{"formula": "Pb2Si", "sg": "Imm2", "case": "-0.75% uniaxial strain along [100]", "xc": "r2SCAN meta-GGA", "volume [Å³/atom]": 33}
{"formula": "tetragonal GeBiSbS4", "sg": "I-4m2, no. 119", "xc": "DFT-LDA", "lowest optical phonon at the zone centre (negative if imaginary) [cm⁻¹]": -161.3}